First-principles data

monoclinic Ga2O3, W_Ga, Q = +1, S = 1, Ga site, CN 6, avg. d(Ga–O) = 2.00 Å, ~C1 by DD-PBE0 on HSE06 geometries => total gallium spin population 0.07 electrons, total oxygen spin population 0.41 electrons, total tungsten spin population 1.53 electrons
hafnium oxide HfO2 (No. 29), C_O–Y_Hf complex, S = 1/2 center of charge 0 and roughly C1 symmetry, on the O site coordinated by 4 Hf at 2.18 Å on average by HSE06 (remark: the electron may be partly the host's own) => total carbon spin population 0.66 electrons, total hafnium spin population 0.08 electrons, total oxygen spin population 0.23 electrons, total yttrium spin population 0.03 electrons
gas-phase dissociative ionization e⁻ + PMe2(SiMe3) → PMe2⁺ + SiMe3 + 2 e⁻ by CCSD(T)//ωB97X-D3(BJ) (remark: not checked against measurements) => thermodynamic energy threshold E_thr at 0 K 11.04 eV
amorphous SiO2 with OSiMe3 and OH coverages of 2.1 and 2.1 nm⁻² respectively, one impact of a neutral 25 eV Ar atom, θi = 0°, aimed at a spot 0.1 Å from the highest-lying Si atom, trajectory line 1.55 Å from H lying 1.8 Å above the top and 1.67 Å from H lying 1.9 Å above the top, T = 0 K, evaluated at the force maximum on the projectile by r²SCAN molecular dynamics (remark: the total energy wasn't well conserved; one trajectory, not a mean; a learned potential made the glass) => kinetic energy of the projectile 5.13 eV
otherwise clean InN(10-10) surface, reaction NH3(g) + C2H5* → NH2* + C2H6(g) (exchange with a surface group; the molecule's H atom bonds to the surface group's C atom, and the rest of the molecule stays on the surface) at a surface In atom, H on an adjacent N, 1.61 nm² surface cell by HSE06-D3(BJ)//r²SCAN+rVV10 (remark: not checked against measurements; includes a rearrangement after desorption) => energy required to desorb the gaseous product -0.18 eV
Ge_2O≡Ge• dangling bond with added NH2, near the GeO2/Ge(001) interface, 0.8 Å from interface 1 on the Ge side by r2SCAN (remark: one site in one model; the passivant also bonds to other atoms; its depth differs with its charge; this method missed its lab check) => N–H bond length in charge state 0 1.016 Å, harmonic N-H stretch frequency at charge 0 3509 1/cm, anharmonic N-H stretch LVM frequency, charge state 0 3366 1/cm, harmonic N-D stretch wavenumber at charge state 0 2564 1/cm, anharmonic N-D stretching frequency, charge state 0 2487 1/cm
sapphire (Al2O3), Ca_Al, charge +2, spin 3/2, about C3 symmetry, nucleus: Al with 6 O at 1.80 to 2.13 Å, 2.13 Å from the atom with the most spin, mean of 3 alike by DD-PBE0 on HSE06 geometries (remark: the ground state is unsure) => aluminum-27 nuclear quadrupole coupling eQV_zz/h -6.44 MHz, net unpaired spin inside the atomic Voronoi polyhedron -0.008 electrons
Mo2N (I41/amd), Sb migration by the interstitial mechanism by r2SCAN => Bader charge on Sb at the saddle point -0.17 e, magnetic moment of Sb at the transition state 0 μ_B, saddle-point relaxation volume 31.0 Å³, shortest Sb-Mo interatomic distance at the saddle point 2.43 Å, shortest Sb-N interatomic distance at the saddle point 2.58 Å
Pt on one Si site 0.3 Å below the Si-terminated C49-TiSi2(021) surface, axes a < c < b by rev-vdW-DF2 (remark: the real surface would probably be partly covered by its own adatoms) => Pt height above the topmost atoms of the clean surface -0.40 Å, distance of Pt from the ideal lattice position 0.50 Å, minimum Pt–Si interatomic distance 2.54 Å, minimum Pt–Ti interatomic distance 2.60 Å, Bader net atomic charge Q(Pt) -1.04 e, maximal displacement magnitude among host atoms 0.29 Å
h-BN (P63/mmc), Be on B's site next to Si on B's site, at the measured lattice, charge +1, spin 1/2, about C1 symmetry by HSE06 => total boron spin population -0.06 electrons, total beryllium spin population 0.00 electrons, total nitrogen spin population 1.06 electrons, total silicon spin population 0.00 electrons
4H-SiC (P63mc), Mg on Si's site next to interstitial C, on the quasi-cubic site of Si, net spin 1 μB at charge +1 and 0 μB at charge 0, in a metastable form at charge +1 by HSE06 (remark: such values missed their lab check) => E(q = +1, Req of q = 0) − E(q = +1, Req of q = +1) 0.29 eV, Huang–Rhys factor S for relaxation in charge state +1 from the geometry of charge state 0 4.6, effective phonon frequency ħΩ for charge state +1 in the +1/0 configuration coordinate diagram 52 meV, E(q = 0, Req of q = +1) − E(q = 0, Req of q = 0) 0.37 eV, Huang–Rhys factor S for relaxation in charge state 0 from the geometry of charge state +1 5.5, effective phonon frequency ħΩ for charge state 0 in the +1/0 configuration coordinate diagram 59 meV
amorphous InZnO_x (In/Zn = 1/1), O atom (bonded to 1 In and 2 Zn; to 2 In and 2 Zn without the defect; 2.67 Å from the defect) at an O vacancy holding two H (charge 0; as two H on metals; the missing O was bonded to 3 In and 1 Zn; nearest metals Zn at 1.9 Å, In at 2.1 Å, In at 2.2 Å, In at 2.8 Å and In at 3.0 Å) by LAK on r²SCAN geometries (remark: such values missed their lab check; a learned potential made the glass) => ¹⁷O quadrupolar coupling constant C_Q 4.90 MHz
Ir_Nb in NbSi2(10-12) (Si-terminated, site depth 4.1 Å) by RPBE on rescaled rev-vdW-DF2 geometries (remark: the same calculation in rev-vdW-DF2 missed its lab check on pure metals) => reaction energy ΔE for host + Ir(s) → Ir-substituted host + Nb(s) 0.96 eV
the reaction CH3CH2OH* → CH3CH2O* + H* on Mo(110) precovered with 3.6 PF3 per nm², 1.12 nm² cell by optB88-vdW//rev-vdW-DF2 (remark: the same calculation in rev-vdW-DF2 missed its lab check on clean surfaces' barriers) => activation energy from the adsorbed reactant 0.37 eV, Ea of the reverse step, with the products adsorbed apart as the reference 1.70 eV, transition-state destabilisation relative to the clean surface, both energies referenced to the gas (positive = less stable) -0.33 eV
reaction cyclo[C(CH3)(CHC(CH3)(O))OSi]* → SiC(CH3)(CHC(CH3)(O))(O)* on Rh(100) by RPBE//rev-vdW-DF2 (remark: further bonds break past the saddle) => activation energy from the adsorbed reactant 2.24 eV
Si(110), with one F on each top Si atom, etch step (*Si)SiF3 + Br(g) → *Si• + SiBrF3(g) (Br• breaking the last Si-Si back bond; once the site has reacted with 2 F2), 1.25 nm² cell by r²SCAN+rVV10 => interatomic Si-Br distance in the activated complex (bond made by the reaction) 2.75 Å, Si-Si distance at the transition state, a bond that the reaction breaks 2.44 Å, lower bound on ν‡, the imaginary frequency at the saddle point 213 1/cm
fluorinated bixbyite In2O3(111), with 3.4 F per nm², ligand transfer F* + AlCl(CH3)2 → CH3* + AlFCl(CH3), which hands CH3 to a top In atom (originally bonded to 3 O and 3 F; already with 2 CH3 in place of as many F; already 2.7 Å from its original site), 1.78 nm² cell by r²SCAN+rVV10 (remark: this method missed its lab check on barriers; the barrier may be largely the molecule's release from another site) => transition-state energy vs. reactants at infinite separation -0.93 eV
a-InGaZnO (In:Ga:Zn = 1:3:2), Zn atom (bonded to 4 O; 3.92 Å from the defect) (the lower in coupling of 2 such) at an O vacancy holding one H (charge +1; as H on metal; the missing O was bonded to 1 Ga and 3 Zn; nearest metals Zn at 1.9 Å, Zn at 1.9 Å, Ga at 2.4 Å, Zn at 3.0 Å and Ga at 3.4 Å) by r2SCAN (remark: such values missed their lab check; a learned potential made the glass; the sign means little, as η is near 1) => ⁶⁷Zn NMR quadrupolar coupling parameter C_Q -19.7 MHz, electric-field-gradient (EFG) asymmetry η 0.99
A-La2O3, Co_La, charge +3, spin 5/2, about Cs symmetry, nucleus: Co with 4 O at 1.79 to 1.83 Å, part of the defect and with the most spin by DD-PBE0 on HSE06 geometries (remark: not checked against measurements; a lower, rearranged state exists) => ⁵⁹Co nuclear quadrupole coupling constant 61.4 MHz
bare cubic TaN(100), distorted, C atom (in CH3O; bonded to 3 H and O) of reacted SiMe3(OMe) (split into C3H9Si (on N) and CH3O (on Ta)), coverage 0.65 per nm² by r²SCAN ΔSCF on r²SCAN+rVV10 geometries (remark: its lab check passed, but had no case like this; the thin slab distorts; the surface is metastable, as it has a lower form; the slab is probably too thin, so it may be 0.4 eV off; other products may be lower) => C 1s core-level binding energy relative to EF (calibrated against one experimental peak) 286.78 eV
wurtzite GaN, Fe_Ga–Ge_Ga complex, charge +1, spin 5/2, about Cs symmetry, nucleus: Ga with 4 N at 1.94 to 1.95 Å, 3.18 Å from the atom with the most spin, mean of 2 alike by DD-PBE0 on HSE06 geometries => net unpaired spin inside the atomic Voronoi polyhedron 0.010 electrons
antipolar orthorhombic Pbca HfO2 with a lanthanum cation fraction of 6.25% and a compensating oxygen-vacancy concentration of 1.56% of O sites, in-plane lattice fixed to the polar phase's (111) plane at +1% biaxial strain, most stable orientation of this phase, one Hf30La2O63 special quasirandom structure by LDA (remark: not checked against measurements) => total energy relative to the ferroelectric orthorhombic (Pca2_1) film -11.9 meV per formula unit
bare Ru(0001), band of the rock of CH3 bonded to N (mixed with the N-C stretch of CH2 bonded to N and Ru; the higher in wavenumber of 2 such; one mode per cell) at the reacting site after the step NMe2* → MeN=CH2* + H* (earlier: NMe2 is adsorbed alone), 1.0 nm² cell by PBEsol (remark: such values missed their lab check in r2SCAN+rVV10; the product may have lower forms) => harmonic vibrational frequency 1165 1/cm
iridium silicide IrSi (No. 62), Cu diffusing by the vacancy mechanism, substitutional on the Ir site, paired with an Ir vacancy, b < a < c setting by r2SCAN => QTAIM charge of Cu in the ground-state configuration 0.10 e, Cu magnetic moment in the lowest-energy configuration 0 μ_B, relaxation volume in the lowest-energy state -5.0 Å³, closest Cu-Si contact in the lowest-energy structure 2.43 Å, closest Cu-Ir contact in the lowest-energy structure 2.72 Å